Task: estimate the r²SCAN+D3(BJ) result for a substitutional Be impurity at the N site in orthorhombic CN in Pnnm (1/16 substitution) (remark: doubtful: it includes the strain energy of another functional's geometry).
Answer: substitutional energy 2.6 eV

Task: estimate the DFT-PBEsol result for tetragonal VMo₈ in I4/mmm.
Answer: N(E) within ~0.4 eV of EF 0.628 states/eV per atom

Task: estimate the DFT-PBEsol result for a substitutional Pt impurity at the Au site (site 2 of 2) in tetragonal Ca₅Au₄In in P4/mmm (1/16 substitution).
Answer: N(E) within ~0.4 eV of EF 0.552 states/eV per atom

Q: What does DFT-r2SCAN give for a neutral In antisite on the Sc site in tetragonal ScCo₂In in P4/mmm (supercell size: 32 atoms)?
A: The average displacement of first-nearest-neighbor atoms away from the defect site is 0.007 angstrom and the greatest distance moved by any host atom is 0.036 angstrom.